Computed values

We ran r2SCAN+rVV10 with HSE06 band edges on a cubic BaTe (100)/half-Heusler LiAlSi (110) junction and found that its VBM of the film relative to the substrate is -1.35 eV and its CBM of the film relative to the substrate is 0.228 eV. We ran r2SCAN+rVV10 with HSE06 band edges on a rhombohedral InSe (0001)/cubic CeO₂ (111) junction and found that its VBM of the film relative to the substrate is 1.24 eV and its CBM of the film relative to the substrate is -1.11 eV. We ran r2SCAN+rVV10 on cubic MgSe (100) with a cubic ZrIr₃ (100) overlayer, fit 2 (remark: this method failed a lab check: work of separation) and found that its work of separation is 1.82 J m-2. We ran r2SCAN+rVV10 on tetragonal Ba₂HfS₄ (001) with a bcc K (100) overlayer (remark: this method failed a lab check: work of separation) and found that its work of separation is 0.388 J m-2. We ran r2SCAN+rVV10 with HSE06 band edges on a trigonal SnS₂ (0001)/cubic Xe (111) junction and found that its VBM of the film relative to the substrate is 0.646 eV and its CBM of the film relative to the substrate is -4.04 eV. We ran r2SCAN+rVV10 on rock-salt MgO (100) with a cubic FeCo (110) overlayer and found that its shortest interatomic distance across the interface is 2.16 Å and its interface dipole is 2.16 eV. When R-3m KHoS2(10-14) on Pbam PbZrO3(100) is calculated with r2SCAN+rVV10 with HSE06 band edges (remark: 4f levels left out), the VBM of the film relative to the substrate is -0.103 eV and the CBM of the film relative to the substrate is -0.456 eV. When a hexagonal MoTe₂ (0001)/monoclinic Sc₂Si₂O₇ (010) junction is calculated with r2SCAN+rVV10 with HSE06 band edges, the VBM of the film relative to the substrate is 2.05 eV and the CBM of the film relative to the substrate is -3.12 eV.